Formula & Case & Theory & Remark & net Ir growth per cycle at 400 °C [atoms/nm²] \\
\hline
thermally activated ALD of Ir on the (111) face of iridium by dosing (buta-1,3-diene)(cyclopentadienyl)iridium and then O2 & doses: 10 Pa for 2 s then 100 Pa for 10 s, with 5 s purges & a mean-field microkinetic model on rev-vdW-DF2 (worse than guessing on published processes) & this model missed its lab check; the model has no sink for the precursor's carbon, so any that stays limits growth; etching; that may be false, as this functional puts deposition too far uphill; the outcome rests on a by-product's vapour pressure, which is very unsure; etching may be this functional's error & -4.8 \\